Computed values

We ran r2SCAN on Au substituting for Ru in hcp Ru (P63/mmc) (1 in 36) and found that its density of states within about 0.4 eV of the Fermi level is 0.768 states/eV per atom.

When Be4SbAsN6 (Cm) is calculated with GLLB-SC, the hole mass (harmonic mean over directions) is 0.752 m_e.

We ran PET-OMat-S (machine-learned potential) on Ta7NbC4 (P3m1) and found that its energy of formation is -0.6 eV/atom.

We ran rev-vdW-DF2 on GaB5N6 (P-62m) (remark: doubtful) and found that its hole mass (harmonic mean over directions) is 0.952 m_e.

When neutral interstitial Cu in Mg2Pb2S3Se (Pm) (relative to the pure elements, supercell of 32 atoms) is calculated with mBEEF (remark: doubtful: it includes the strain energy of another functional's geometry), the defect formation energy is 2.0 eV.

When Cs2AgPbBr5Cl (I4mm) is calculated with r2SCAN, the density of states within about 0.4 eV of the Fermi level is 0.165 states/eV per atom, the shear modulus (Hill average) is 10.68 GPa, the Young's modulus (Hill average) is 28.23 GPa, the highest zone-centre vibration of the computed cell is 199.3 cm⁻¹, the energy of mixing from Cs2AgPbCl6 and Cs2AgPbBr6 in the I4/m structure is 2.415 meV/atom and the Poisson's ratio (Hill average) is 0.322.

When a Zn-on-Au substitution (site 6 of 7) in Au13Cu2 (P-1) (1 of 26 replaced) is calculated with PET-MAD-S 1.6 (machine-learned potential), the substitution energy is -0.5 eV.

We ran PBEsol on I substituting for Se in In2GaTe2Se (C2) (1 in 5) and found that its substitution energy is 0.2 eV.

We ran r²SCAN+SOC on SrAg2GeS4 (001) (I222) (d_slab = 11.4 Å) (remark: doubtful: it includes the strain energy of another functional's geometry) and found that its surface energy is 0.4 J/m2.

When the (100) surface of SrAg2GeSi (I4mm) (6.6 Å film) is calculated with r2SCAN, the density of states within about 0.2 eV of the Fermi level is 0.357 states/eV per atom.

We ran r2SCAN on the (100) surface of KLiCrO4 (I-4) (13.8 Å film) and found that its surface energy is 0.2 J/m2.

We ran LDA+U on YFeF6 (001) (Fm-3m) (d_slab = 8.2 Å) and found that its ionization energy is 8.9 eV.

We ran r2SCAN on In5PAs4 (100) (I4/mmm) (d_slab = 7.9 Å) and found that its work function is 4.9 eV.

When Zr2ZnN (Cmcm) is calculated with PBEsol, the lowest optical phonon at the zone centre (negative if imaginary) is 103.9 cm⁻¹.

We ran HSE06 on LiTl2TiCl6 (10-10) (R-3) (d_slab = 6.0 Å) and found that its ionization energy is 6.1 eV.

We ran LDA on GaAl4PAs4 (100) (Imm2) (d_slab = 6.0 Å) and found that its theoretical band gap is 0.4 eV.

We ran r2SCAN on Hf4SbAs2P (11-20) (P-6m2) (d_slab = 9.4 Å) and found that its density of states within about 0.2 eV of the Fermi level is 0.512 states/eV per atom.

When RbCa2Cl5 (Immm) is calculated with HSE12, the theoretical smallest direct gap is 6.562 eV.

We ran PBEsol on a neutral Sb monovacancy (site 1 of 2) in Mn4SnSb3 (P-6m2) (calculated in a cell of 32 atoms) and found that its mean outward shift of the defect site's first shell of neighbours is 0.017 Å and its largest shift of a host atom is 0.041 Å.

When Ti2V4W3 (0001) (P-3m1) (d_slab = 8.0 Å) is calculated with r²SCAN+D3(BJ), the density of states within about 0.2 eV of the Fermi level is 1.218 states/eV per atom.

When an Ag-on-Ta substitution in trirutile Ta2VO6 (1 of 8 replaced) is calculated with PBEsol (remark: not the ground state), the substitution energy is 4.7 eV.

We ran r2SCAN on La2Rh4GaSn3 (C222) and found that its density of states within about 0.4 eV of the Fermi level is 0.669 states/eV per atom.

When a B-on-N substitution (site 2 of 2) in Ta5CN4 (P-6m2) (1 of 16 replaced) is calculated with PBEsol, the substitution energy is 3.3 eV.

We ran LDA on Hg2As3Br (100) (C2/c) (d_slab = 8.0 Å) (remark: doubtful: it includes the strain energy of another functional's geometry) and found that its surface energy is 0.4 J/m2.